When Ba3Hf2ZrO9 (P4/mmm, tetragonal) is calculated with HSE06 hybrid DFT, the magnetic moment is 0.00 μB per atom. We ran HSEsol on BeB2S4 (I-4, tetragonal) and found that its magnetic moment is 0.00 μB per atom. When Sc7Pt2Te2 (Imm2, orthorhombic) is calculated with r2SCAN meta-GGA, the magnetic moment is 0.07 μB per atom. When InP is calculated with HSEsol, the magnetic moment is 0.00 μB per atom. When USbS (P4/nmm, tetragonal) is calculated with DFT (PBEsol), the magnetic moment is 0.84 μB per atom. We ran r2SCAN meta-GGA on Cs2Cd3Pb (Pmma, orthorhombic) and found that its magnetic moment is 0.00 μB per atom. We ran r2SCAN meta-GGA on CaMoO4 (I4_1/amd, tetragonal) and found that its magnetic moment is 0.00 μB per atom. We ran DFT (PBE) on Nb3Sb2Te5 (I-43m, cubic) and found that its magnetic moment is 0.00 μB per atom. We ran r2SCAN+rVV10 on LiF (Immm, orthorhombic) and found that its magnetic moment is 0.00 μB per atom. We ran r2SCAN meta-GGA on Li2ZnB2O5 (P1) and found that its magnetic moment is 0.00 μB per atom. We ran DFT (PBE) on CsCuZrS3 (Cmcm, orthorhombic) and found that its magnetic moment is 0.00 μB per atom. When Cu2(CO3)Br2 (C2) is calculated with r2SCAN+rVV10, the magnetic moment is 0.00 μB per atom.